Computed values

When tetragonal Ti₄O₅ (No. 87) is calculated with r2SCAN+U with independent particles and r2SCAN+U's gap, at long wavelengths, the Δn(ω→0) in the IPA is 1.512 and the n(0) (IPA) is 3.49.

When NbOF (P63mc) is calculated with r2SCAN+rVV10 with independent particles and HSE06's gap, at long wavelengths, the Δn(ω→0) in the IPA is 1.295 and the n(0) (IPA) is 2.89.

We ran r2SCAN with independent particles and HSE06's gap, at long wavelengths on K3LiCuSiAs3 (P-6) and found that its Δn(ω→0) in the IPA is 0.882 and its n(0) (IPA) is 2.74.

We ran r2SCAN with independent particles and HSE06's gap, at long wavelengths on cubic Cu₁₂Si₅O₁₆ (No. 197) and found that its Δn(ω→0) in the IPA is 0.000 and its n(0) (IPA) is 1.72.